DFT results

## InGa3PSb3 (space group P3m1)
r2SCAN results
a: 4.280 Å
cell parameter along the c axis: 14.20 Å
D_calc: 5.311 g/cm^3
average nearest-neighbor distance: 2.577 Å
shortest bond length from Ga to its first coordination sphere: 2.383 Å
longest center-to-vertex distance in the Ga coordination polyhedron: 2.674 Å

## Hg2GeSiAs4 (space group I-4)
r2SCAN results
E_form: -0.03 eV/atom

## NaCl-type sodium bromide, under 3 GPa
LDA results
calculated E_g^dir: 4.388 eV
lab value: NaBr (NaCl structure, Fm-3m) at ambient pressure: band gap = 7.5 eV

## MnNb2Rh3 (space group P4/mmm)
LDA results
remark: not the ground state
D(E) averaged from about 0.2 eV below to about 0.2 eV above E_F: 0.938 states/eV per atom
DOS spin polarization near E_F: 13.84 %
maximum local spin moment: 3.525 μ_B

## B1 barium telluride
PET-MAD-S 1.6 (machine-learned potential) results
directionally averaged lattice thermal conductivity κ_L at 300 K: 7.949 W/m·K
lattice thermal conductivity (κ_xx + κ_yy + κ_zz)/3 at 300 K with one isotope per element: 8.164 W/m·K

## Ti2Sn2TeS3Se4 (space group P1)
r2SCAN results
remark: doubtful
hole eff. mass (directional harmonic avg.): 0.846 m₀

## Al2B3As3Sb2 (space group Imm2), at 8 GPa
r2SCAN results
shortest bond length from Al to its first coordination sphere: 2.352 Å

## LuZnNO (space group P4/mmm)
PBEsol results
remark: without LO-TO splitting
maximum zone-center phonon frequency (no LO-TO splitting): 564 cm^-1

## Ga4Al2PSb5 (space group P3m1)
PBEsol results
elastic modulus C44: 25.54 GPa
Poisson's ratio (Hill): 0.265
hardness (Vickers, empirical estimate): 4.716 GPa
v_L (polycrystal): 4.441 km s⁻¹
transverse elastic wave velocity in the polycrystal: 2.511 km s⁻¹
Θ_D (elastic): 276.6 K

## Sr2MgZn (space group P4/mmm)
HISS results
D(E) averaged from about 0.2 eV below to about 0.2 eV above E_F: 0.680 states/eV per atom
average electron speed at the Fermi level: 4.429 10⁵ m/s
shear modulus (VRH average): 13.57 GPa
Young's modulus (Voigt–Reuss–Hill average): 33.47 GPa
elastic modulus C11: 37.42 GPa
elastic modulus C12: 10.48 GPa

## rock salt zinc oxide, uniaxial strain ∥ [001]: +1.5%
GW (G0W0@HSE06) results
calculated E_g^dir: 4.268 eV
lab value: unstrained ZnO (P63mc): band gap = 3.2 eV (bulk)

## VF2Cl2 (space group P2/c), under 6 GPa
HSE06+D3(BJ) results
maximum local spin moment: 1.023 μ_B

## Ba2SnF8 (space group C2/m)
RS-DDH results
calculated bandgap: 9.51 eV

## KRbLaBiSe4 (space group P2/m)
r2SCAN results
E_form: -1.50 eV/atom

## CGe7 (space group Pmm2)
PBEsol results
E_form: 0.26 eV/atom

## Y5RuAl4 (space group P4/mmm)
PET-MAD-S 1.6 (machine-learned potential) results
lowest q = 0 optical phonon frequency ν_opt (minus sign if imaginary): 56.93 cm^-1

## PbBe2ZnSe4 (space group Pm)
PBEsol results
remark: without LO-TO splitting
maximum zone-center phonon frequency (no LO-TO splitting): 480 cm^-1

## Sc2IrCu (space group Fm-3m)
r2SCAN results
electrical resistivity at 300 K: 13.4 μΩ·cm

## FeRuRhGe (space group F-43m)
vdW-DF2 results
calculated bandgap: 0.00 eV

## TaIrGa5 (space group P4/mmm), in the ZrIrGa5 lattice
HSE06 results
calculated bandgap: 0.00 eV

## WPt5 (space group P-62m), uniaxial strain ∥ [1-100]: +3%
r2SCAN results
a: 4.910 Å
cell parameter along the c axis: 4.518 Å
D_calc: 20.84 g/cm^3
average nearest-neighbor distance: 2.744 Å
shortest bond length from W to its first coordination sphere: 2.760 Å
longest center-to-vertex distance in the W coordination polyhedron: 2.874 Å

## PbGeSi6 (space group Cm)
LDA results
lowest q = 0 optical phonon frequency ν_opt (minus sign if imaginary): 55.07 cm^-1

## HfW2N3 (space group R32)
OFR2 results
volume: 10.6 Å^3/atom

## orthorhombic mercuric oxide
r²SCAN+D3(BJ) results
remark: without LO-TO splitting
maximum zone-center phonon frequency (no LO-TO splitting): 580 cm^-1

## La2O3 (space group R-3)
r2SCAN results
E − E(P-3m1): 101.3 meV atom⁻¹

## In2Al2NP3 (space group Pmm2), uniaxial strain ∥ [010]: +3%
PET-OMAD-S (machine-learned potential) results
energy relative to the unstrained structure: 6.709 meV atom⁻¹
σ (uniaxial, tension positive): 3.492 GPa

## La4Y2SnSiC2 (space group I4/mmm)
HISS results
transverse elastic wave velocity in the polycrystal: 3.070 km s⁻¹
Θ_D (elastic): 340.4 K

## GaGeIO6 (space group P312)
PBEsol results
elastic modulus C13: 59.66 GPa
elastic modulus C33: 119.2 GPa
elastic modulus C44: 38.92 GPa
Poisson's ratio (Hill): 0.321
v_L (polycrystal): 5.516 km s⁻¹
transverse elastic wave velocity in the polycrystal: 2.831 km s⁻¹

## BaAsBS4 (space group C2/m)
PBEsol results
calculated E_g^dir: 2.088 eV

## CsYBiH (space group P3m1), in the CsInBiH lattice
PET-MAD-S 1.6 (machine-learned potential) results
lowest q = 0 optical phonon frequency ν_opt (minus sign if imaginary): 55.49 cm^-1

## Pt8NiAg (space group P2/m)
PBEsol results
D(E) averaged from about 0.4 eV below to about 0.4 eV above E_F: 1.368 states/eV per atom
DOS spin polarization near E_F: -11.22 %
shear modulus (VRH average): 73.52 GPa
Young's modulus (Voigt–Reuss–Hill average): 201.5 GPa
largest normal-mode wavenumber at the simulation cell's Brillouin-zone center: 227.2 cm^-1
maximum local spin moment: 0.681 μ_B

## alpha-KrF2 (space group I4/mmm), at 2 GPa
rVV10 results
remark: without LO-TO splitting
maximum zone-center phonon frequency (no LO-TO splitting): 471 cm^-1